Computed values

When InAl$_{3}$Se$_{4}$ (P6$_{3}$mc, #186) (lattice fixed to that of InAl$_{3}$Te$_{4}$) is calculated with rev-vdW-DF2, the strong-absorption edge at α = 10 × 10⁴ cm⁻¹ is 2.290 eV, the reflectivity at 589 nm is 26.86 %, the refractive index at a wavelength of 589 nm is 3.119, the absorption index k at 589 nm is 0.305, the refractive index at a wavelength of 193 nm is 1.443 and the absorption index k at 193 nm is 2.029.

When Ba$_{3}$SnF$_{2}$ (Cmcm, #63) (at p = 1 GPa) is calculated with optPBE-vdW, the strong-absorption edge at α = 10 × 10⁴ cm⁻¹ is 1.054 eV, the reflectivity at 589 nm is 42.90 %, the refractive index at a wavelength of 589 nm is 2.534, the absorption index k at 589 nm is 2.294, the refractive index at a wavelength of 193 nm is 0.793 and the absorption index k at 193 nm is 0.605.

When SrTa$_{2}$O$_{6}$ (P4/mmm, #123) (biaxial ε$_{∥}$ = -1%, (001) plane) is calculated with PBEsol, the strong-absorption edge at α = 10 × 10⁴ cm⁻¹ is 3.442 eV, the reflectivity at 589 nm is 17.55 %, the refractive index at a wavelength of 589 nm is 2.442, the absorption index k at 589 nm is 0.000, the refractive index at a wavelength of 193 nm is 1.439 and the absorption index k at 193 nm is 1.698.

We ran r2SCANh on Li5AgO4 (C2/m) and found that its strong-absorption edge at α = 10 × 10⁴ cm⁻¹ is 3.151 eV, its reflectivity at 589 nm is 14.14 %, its refractive index at a wavelength of 589 nm is 2.205, its absorption index k at 589 nm is 0.000, its refractive index at a wavelength of 193 nm is 1.681 and its absorption index k at 193 nm is 0.506.

We ran HSE06 on ordered chalcopyrite ZnSnP$_{2}$ and found that its strong-absorption edge at α = 10 × 10⁴ cm⁻¹ is 2.674 eV, its reflectivity at 589 nm is 29.38 %, its refractive index at a wavelength of 589 nm is 3.362, its absorption index k at 589 nm is 0.131, its refractive index at a wavelength of 193 nm is 1.968 and its absorption index k at 193 nm is 2.757.

When Sn$_{3}$HfS$_{3}$Se$_{5}$ (P3m1, #156) is calculated with PBEsol, the strong-absorption edge at α = 10 × 10⁴ cm⁻¹ is 1.719 eV, the reflectivity at 589 nm is 37.80 %, the refractive index at a wavelength of 589 nm is 3.943, the absorption index k at 589 nm is 0.961, the refractive index at a wavelength of 193 nm is 1.578 and the absorption index k at 193 nm is 2.557.

When Ga$_{5}$Sb$_{3}$As$_{2}$ (C2, #5) is calculated with HSE06, the strong-absorption edge at α = 10 × 10⁴ cm⁻¹ is 2.106 eV, the reflectivity at 589 nm is 41.30 %, the refractive index at a wavelength of 589 nm is 4.547, the absorption index k at 589 nm is 0.464, the refractive index at a wavelength of 193 nm is 1.120 and the absorption index k at 193 nm is 2.756.

We ran WC on Zn$_{3}$Se$_{2}$Te (I$\bar{4}$m2, #119) and found that its strong-absorption edge at α = 10 × 10⁴ cm⁻¹ is 2.380 eV, its reflectivity at 589 nm is 28.75 %, its refractive index at a wavelength of 589 nm is 3.283, its absorption index k at 589 nm is 0.298, its refractive index at a wavelength of 193 nm is 1.783 and its absorption index k at 193 nm is 2.146.